{"formula": "indium chromium manganese oxide In2CrMnO6", "sg": "P1", "case": "v_O⁰ (site 1 of 6), 30-atom cell", "xc": "optB88-vdW", "calculated energy gap between occupied and unoccupied states [eV]": 0.000}
{"formula": "TiMo3Se3Te5", "sg": "P1", "xc": "rVV10", "remark": "doubtful: it relaxed to a cell whose proportions differ from the given one's by over 8%", "density of states within about 0.4 eV of the Fermi energy [states/eV per atom]": 0.495}
{"formula": "CuAl2-type iron digermanide", "case": "Pb_Ge, 1 in 16", "xc": "r2SCAN+rVV10", "remark": "doubtful: it includes the strain energy of another functional's geometry", "ΔE_sub [eV]": 1.11}
{"formula": "rubidium potassium hydride Rb3KH4", "sg": "Pm-3m", "case": "v_K⁰, 32-atom cell", "xc": "PBEsol", "remark": "doubtful: the moment doesn't fit the electron count, so bands are partly filled on this k-mesh", "total spin moment per cell [μB]": 0.874, "largest on-site spin moment [μB]": 0.072}
{"formula": "Ti2PdN", "sg": "P63/mmc", "case": "(11-20) surface, 4.4 Å film", "xc": "PBEsol", "specific surface energy [J m⁻²]": 2.30}
{"formula": "intermetallic La2RuCo3", "sg": "P6_3/mmc", "xc": "r2SCAN", "unit-cell edge length a [angstrom]": 5.198, "length of lattice vector c [angstrom]": 8.474}
{"formula": "intermetallic Ta2VMo3", "sg": "P4/mmm", "xc": "PET-MAD-S 1.6 (machine-learned potential)", "incompressibility [GPa]": 179}
{"formula": "iron nickel boride FeNi3B2", "sg": "C2", "case": "Zn_Ni (next to 4 B, 4 Fe and 7 Ni), 16.7% Zn", "xc": "PBEsol", "unit-cell edge length a [angstrom]": 6.512, "unit-cell edge length b [angstrom]": 5.001, "length of lattice vector c [angstrom]": 6.552, "average nearest-neighbor distance at the 15-coordinate dopant site [angstrom]": 2.487, "relative change in mean atomic volume [%]": 2.361}
{"formula": "(10-10) intermetallic IrNi surface", "sg": "R-3m", "case": "6.1 Å film", "xc": "r2SCAN", "density of states within about 0.2 eV of the Fermi energy [states/eV per atom]": 1.506}
{"formula": "intermetallic Pd5CuSn2", "sg": "Pbam", "case": "N_i⁰, 32-atom cell", "xc": "r2SCAN+D3(BJ)-ATM", "density of states within about 0.4 eV of the Fermi energy [states/eV per atom]": 0.339}
{"formula": "intermetallic V6MnCo", "sg": "P4/mmm", "case": "Ni_Co, 1 in 4", "xc": "MACE-MPA-0 (machine-learned potential)", "ΔE_sub [eV]": 0.32}
{"formula": "Sn3Ge7Si2", "sg": "P3m1", "case": "Ge_Sn⁰ (next to 1 Ge and 3 Sn), 36-atom cell", "xc": "r2SCAN", "mean radial displacement of the defect's first coordination shell (positive outward) [angstrom]": -0.144, "largest host-atom relaxation distance [angstrom]": 0.166}
{"formula": "V2Pt", "sg": "I4/mmm", "xc": "HSE06", "calculated band gap [eV]": 0.00}
{"formula": "Al4Te4BrClI2", "sg": "P1", "xc": "LDA", "effective mass of electrons [mₑ]": 0.39}
{"formula": "intermetallic SrCa3Pt", "sg": "Pm-3m", "xc": "rev-vdW-DF2", "density of states within about 0.4 eV of the Fermi energy [states/eV per atom]": 0.632, "Voigt–Reuss–Hill shear modulus [GPa]": 16.48, "VRH Young's modulus [GPa]": 41.43, "elastic tensor component C11 [GPa]": 60.68, "elastic tensor component C12 [GPa]": 12.23, "elastic tensor component C44 [GPa]": 12.68}
{"formula": "intermetallic W4Ni11Pt", "sg": "I-42m", "xc": "r2SCAN", "density of states within about 0.4 eV of the Fermi energy [states/eV per atom]": 0.383}